Computed values

With r²SCAN, we obtain for In4Al2As3Sb3 (Amm2) (at 3 GPa) a density of states within about 0.4 eV of the Fermi level of 0.285 states/eV per atom. With LDA, we obtain for MoReTe4 (P-6m2) (remark: doubtful: it includes the strain energy of another functional's geometry) a formation energy of 0.0 eV/atom. Calculations on ZnCdB4H16 (Cmm2) with PBEsol yield a hole mass (harmonic mean over directions) of 0.888 m_e. With r²SCAN, we obtain for hcp Cd (P6_3/mmc) (biaxially strained by +2% in the (0001) plane) a lowest optical phonon at the zone centre (negative if imaginary) of 37.10 cm⁻¹.